We ran r²SCAN+U on cubic Ca<sub>4</sub>Al<sub>6</sub>O<sub>13</sub>(321) surface [I-43m, No. 217] (remark: may be polar) and found that its surface energy is 1.5 J/m².
When rhombohedral La<sub>3</sub>BiO<sub>6</sub> [R-3, No. 148] (gap: HSE06, wavelength: 589, thickness: 500) is calculated with r²SCAN with independent particles and HSE06's gap, where absorption reaches 1 per μm (remark: by direct transitions alone, 0.16 eV above the indirect gap), the photon energy at which absorption reaches 1 per μm is 4.03 eV.
We ran Boltzmann equation in r²SCAN, with S's mass set to 79 on stannite CuZn<sub>2</sub>InS<sub>4</sub> (temperature: 300, mass of: S, mass: 79.0) and found that its share of the lattice thermal conductivity that is tunnelling between modes at 300 K by the Boltzmann equation in r2SCAN, with one element's mass changed is 2.19 %, its share of the heat-carrying phonons' scattering that is by four-phonon collisions at 300 K by the Boltzmann equation in r2SCAN, with one element's mass changed is 12.5 %, its free path beyond which half of the heat is carried at 300 K by the Boltzmann equation in r2SCAN, with one element's mass changed is 114.1 nm, its lattice thermal conductivity along a at 300 K by the Boltzmann equation in r2SCAN, with one element's mass changed is 9.60 W/(m K), its lattice thermal conductivity along b at 300 K by the Boltzmann equation in r2SCAN, with one element's mass changed is 9.60 W/(m K) and its lattice thermal conductivity along c at 300 K by the Boltzmann equation in r2SCAN, with one element's mass changed is 9.40 W/(m K).
When hexagonal Cr<sub>2</sub>GaC [P6<sub>3</sub>/mmc, No. 194] is calculated with r²SCAN, Reuss's bound at 300 K, the Reuss bulk modulus at 300 K by r2SCAN is 136.2 GPa. Experiment gives it a bulk modulus of 188 GPa (MAX phase).